Simulation summary

GFN1-xTB (tight binding) run on 1T-titanium disulfide in P-3m1 (remark: doubtful: it relaxed to a cell whose proportions differ from the given one's by over 8%) finished: electronic density of states near the Fermi level (within about 0.4 eV) = 0.584 states/eV per atom
PBEsol run on cubic trivanadium silicide (remark: doubtful) finished: electronic density of states near the Fermi level (within about 0.4 eV) = 1.156 states/eV per atom
PBE run on hexagonal nickel selenide in P6_3/mmc finished: electronic density of states near the Fermi level (within about 0.4 eV) = 0.735 states/eV per atom
PBE run on TiNbRe2 in C2/m finished: electronic density of states near the Fermi level (within about 0.4 eV) = 0.629 states/eV per atom
PBEsol run on C15 HfZn2 in Fd-3m (remark: doubtful) finished: electronic density of states near the Fermi level (within about 0.4 eV) = 0.911 states/eV per atom
PBE+D3 run on fcc lanthanum in Fm-3m finished: electronic density of states near the Fermi level (within about 0.4 eV) = 1.614 states/eV per atom
PBE run on PtAg2Au2 in P2/m, 1/1 SL finished: electronic density of states near the Fermi level (within about 0.4 eV) = 0.351 states/eV per atom
PBE run on Hf2TiCrN4 in P-3m1, 2/2 SL finished: electronic density of states near the Fermi level (within about 0.4 eV) = 0.391 states/eV per atom, spin polarization near the Fermi level = 9.36 %, highest spin moment of any atom = 2.295 Bohr magnetons
vdW-DF2 run on Y2In in P6_3/mmc (remark: doubtful) finished: electronic density of states near the Fermi level (within about 0.4 eV) = 1.141 states/eV per atom
AM05 run on SbNbCS in Imm2 finished: electronic density of states near the Fermi level (within about 0.4 eV) = 0.375 states/eV per atom
PBE run on Ru2Pt2GeSi3 in Pm finished: electronic density of states near the Fermi level (within about 0.4 eV) = 0.240 states/eV per atom
PBEsol run on SiMoN2 in P6_3/mmc finished: electronic density of states near the Fermi level (within about 0.4 eV) = 0.288 states/eV per atom
PBE run on TaWCN in P3m1 finished: electronic density of states near the Fermi level (within about 0.4 eV) = 0.254 states/eV per atom
PBEsol run on Ni2Cu2AlIn in P3m1, 2 + 2 superlattice finished: electronic density of states near the Fermi level (within about 0.4 eV) = 0.605 states/eV per atom
LDA run on Zr2SSeTe2 in P3m1 finished: electronic density of states near the Fermi level (within about 0.4 eV) = 0.278 states/eV per atom
LDA run on RuIrCo in P3m1 finished: electronic density of states near the Fermi level (within about 0.4 eV) = 1.284 states/eV per atom, spin polarization near the Fermi level = -3.11 %, highest spin moment of any atom = 0.841 Bohr magnetons
optB86b-vdW run on Li2Al3Ag3 in Pmmm, 1/1 SL finished: electronic density of states near the Fermi level (within about 0.4 eV) = 0.236 states/eV per atom
PBEsol run on Ta2MoCo in Fm-3m finished: electronic density of states near the Fermi level (within about 0.4 eV) = 0.723 states/eV per atom, spin polarization near the Fermi level = 26.28 %, highest spin moment of any atom = 0.960 Bohr magnetons
LAK run on TiNbRu2Al4 in P-4m2 finished: electronic density of states near the Fermi level (within about 0.4 eV) = 0.342 states/eV per atom
r2SCAN run on TiTaW in Imma (remark: doubtful) finished: electronic density of states near the Fermi level (within about 0.4 eV) = 0.756 states/eV per atom
LDA run on PtTeSe in P3m1 finished: electronic density of states near the Fermi level (within about 0.4 eV) = 0.330 states/eV per atom
PBE run on HfNbC2 in P-6m2 finished: electronic density of states near the Fermi level (within about 0.4 eV) = 0.281 states/eV per atom
PBE run on Heusler Co2FeSi (remark: doubtful) finished: electronic density of states near the Fermi level (within about 0.4 eV) = 0.724 states/eV per atom, spin polarization near the Fermi level = -46.23 %
PBE run on PbSiGe2 in P3m1 finished: electronic density of states near the Fermi level (within about 0.4 eV) = 0.153 states/eV per atom
revPBE run on PtRuNi2Si2Ge2 in Pm, 1/1 SL finished: electronic density of states near the Fermi level (within about 0.4 eV) = 0.361 states/eV per atom
PBEsol run on Y3SiGeF in Pmm2, 1/1 SL finished: electronic density of states near the Fermi level (within about 0.4 eV) = 0.655 states/eV per atom
PBE run on 4H-Au in P63/mmc (remark: doubtful) finished: electronic density of states near the Fermi level (within about 0.4 eV) = 0.286 states/eV per atom
LDA run on NbMoSe2S2 in P-6m2, 2/2 SL (remark: doubtful) finished: electronic density of states near the Fermi level (within about 0.4 eV) = 0.419 states/eV per atom
PW91 run on TiWCo4Al2 in P4/mmm, 2/2 SL finished: electronic density of states near the Fermi level (within about 0.4 eV) = 0.661 states/eV per atom, spin polarization near the Fermi level = 34.29 %, highest spin moment of any atom = 1.162 Bohr magnetons
PBEsol run on Sr2NbTiO6 in P4/mmm finished: electronic density of states near the Fermi level (within about 0.4 eV) = 0.191 states/eV per atom
AM05 run on Ta2NbVC4 in P-6m2, 2/2 SL finished: electronic density of states near the Fermi level (within about 0.4 eV) = 0.806 states/eV per atom, highest spin moment of any atom = 0.006 Bohr magnetons
PBEsol run on ZrClF in P6_3/mmc finished: electronic density of states near the Fermi level (within about 0.4 eV) = 0.825 states/eV per atom